Calculated properties

compound & space group & functional & result \\
\hline
ZrC & P6/mmm & TM & density of states within about 0.2 eV of the Fermi level 0.414 states/eV per atom \\
ZrMoS$_{4}$ & Pm, monoclinic & DFT (LDA) & density of states within about 0.2 eV of the Fermi level 0.641 states/eV per atom \\
ZrTaB$_{4}$ & Immm, orthorhombic & MS2 & density of states within about 0.2 eV of the Fermi level 0.238 states/eV per atom \\
ZrGaSe & P4/nmm, tetragonal & hybrid DFT (HSE06) & density of states within about 0.2 eV of the Fermi level 0.304 states/eV per atom \\
Ca$_{5}$Mg & P4/mmm, tetragonal & MS1 & density of states within about 0.2 eV of the Fermi level 0.924 states/eV per atom \\
W3GeSi2 & P4/mmm & TM & density of states within about 0.2 eV of the Fermi level 0.947 states/eV per atom \\
MgZrGa2 & P4/mmm & vdW-DF-C09 & density of states within about 0.2 eV of the Fermi level 0.301 states/eV per atom; mean Fermi velocity 7.259 10⁵ m/s \\
Zn$_{5}$Se$_{3}$Te$_{2}$ & C2/m, monoclinic & DFT-PBEsol & density of states within about 0.2 eV of the Fermi level 0.236 states/eV per atom \\